Computed values

Within HSE06 on r2SCAN geometries, crystalline Si3Ge (P-4m2) with 7.5×10²⁰ cm⁻³ of Te impurities at 2.08% Si-site occupancy (ordered alloy, periodic array of neutral dopants, site beside 2 Si and 2 Ge, at the undoped r2SCAN lattice, site symmetry mm2, no spin-orbit coupling) (remark: not checked against measurements; another form is close in energy, and other methods may prefer it) is found to have an energy of the conduction valley at 0.33 of the way from Γ to Z relative to the band edge (undoped host) of 0.179 eV and a change on doping in the energy of the conduction valley at 0.33 of the way from Γ to Z relative to the band edge of -0.103 eV.
Within HSE06 on r2SCAN geometries, Si-site P-doped Si3Ge (P-4m2, P/(P+Si) = 2.08%, N_P = 7.5×10²⁰ cm⁻³) (ordered alloy, periodic array of neutral dopants, site beside 4 Si, at the undoped r2SCAN lattice, site symmetry -42m, no spin-orbit coupling) (remark: not checked against measurements; another form is close in energy, and other methods may prefer it) is found to have an energy of the conduction valley at 0.33 of the way from Γ to Z relative to the band edge (undoped host) of 0.179 eV and a change on doping in the energy of the conduction valley at 0.33 of the way from Γ to Z relative to the band edge of -0.030 eV.
crystalline Si3Ge (P-4m2) with 2.5×10²⁰ cm⁻³ of Sb impurities at 2.08% Ge-site occupancy (neutral dopants arranged periodically in an ordered alloy, fixed undoped r2SCAN cell, without spin-orbit interaction) was studied in r²SCAN (remark: not checked against measurements), where its energy of the conduction valley at 0.33 of the way from Γ to Z relative to the band edge (undoped host) equals 0.189 eV and its change on doping in the energy of the conduction valley at 0.33 of the way from Γ to Z relative to the band edge equals 0.022 eV.
Si3Ge (P-4m2) with Bi on 2.08% of the Ge sites (2.5×10²⁰ cm⁻³) (ordered alloy, periodic array of neutral dopants, at the undoped r2SCAN lattice, no spin-orbit coupling) was studied in TASK on r2SCAN geometries (remark: not checked against measurements), where its energy of the conduction valley at 0.33 of the way from Γ to Z relative to the band edge (undoped host) equals 0.254 eV and its change on doping in the energy of the conduction valley at 0.33 of the way from Γ to Z relative to the band edge equals 0.064 eV.
heavily tellurium-doped Si3Ge (P-4m2) with 12.5% germanium-site substitution (1.5×10²¹ cm⁻³) (neutral dopants arranged periodically in an ordered alloy, fixed undoped r2SCAN cell, without spin-orbit interaction) was studied in r²SCAN (remark: not checked against measurements), where its energy of the conduction valley at 0.33 of the way from Γ to Z relative to the band edge (undoped host) equals 0.189 eV and its change on doping in the energy of the conduction valley at 0.33 of the way from Γ to Z relative to the band edge equals 0.216 eV.
crystalline Si3Ge (P-4m2) with 7.5×10²⁰ cm⁻³ of As impurities at 2.08% Si-site occupancy (ordered alloy, periodic array of neutral dopants, site beside 2 Si and 2 Ge, at the undoped r2SCAN lattice, site symmetry mm2, no spin-orbit coupling) was studied in LAK on r2SCAN geometries (remark: not checked against measurements; another form is close in energy, and other methods may prefer it), where its energy of the conduction valley at 0.33 of the way from Γ to Z relative to the band edge (undoped host) equals 0.156 eV and its change on doping in the energy of the conduction valley at 0.33 of the way from Γ to Z relative to the band edge equals -0.026 eV.
Si3Ge (P-4m2) with In on 12.5% of the Ge sites (1.5×10²¹ cm⁻³) (ordered alloy, periodic array of neutral dopants, at the undoped r2SCAN lattice, no spin-orbit coupling) was studied in HSE06 on r2SCAN geometries (remark: not checked against measurements), where its energy of the conduction valley at 0.33 of the way from Γ to Z relative to the band edge (undoped host) equals 0.180 eV and its change on doping in the energy of the conduction valley at 0.33 of the way from Γ to Z relative to the band edge equals -0.004 eV.
Within TASK on r2SCAN geometries, crystalline Si3Ge (P-4m2) with 2.5×10²⁰ cm⁻³ of In impurities at 2.08% Ge-site occupancy (neutral dopants arranged periodically in an ordered alloy, fixed undoped r2SCAN cell, without spin-orbit interaction) (remark: not checked against measurements) is found to have an energy of the conduction valley at 0.33 of the way from Γ to Z relative to the band edge (undoped host) of 0.254 eV and a change on doping in the energy of the conduction valley at 0.33 of the way from Γ to Z relative to the band edge of -0.009 eV.
Within LAK on r2SCAN geometries, heavily tin-doped Si3Ge (P-4m2) with 12.5% germanium-site substitution (1.5×10²¹ cm⁻³) (neutral dopants arranged periodically in an ordered alloy, fixed undoped r2SCAN cell, without spin-orbit interaction) (remark: not checked against measurements) is found to have an energy of the conduction valley at 0.33 of the way from Γ to Z relative to the band edge (undoped host) of 0.156 eV and a change on doping in the energy of the conduction valley at 0.33 of the way from Γ to Z relative to the band edge of 0.016 eV.
Within r²SCAN, heavily carbon-doped Si3Ge (P-4m2) with 4.17% silicon-site substitution (1.5×10²¹ cm⁻³) (ordered alloy, periodic array of neutral dopants, site beside 4 Si, at the undoped r2SCAN lattice, site symmetry -42m, no spin-orbit coupling) (remark: not checked against measurements; another form is close in energy, and other methods may prefer it) is found to have an energy of the conduction valley at 0.33 of the way from Γ to Z relative to the band edge (undoped host) of 0.189 eV and a change on doping in the energy of the conduction valley at 0.33 of the way from Γ to Z relative to the band edge of 0.062 eV.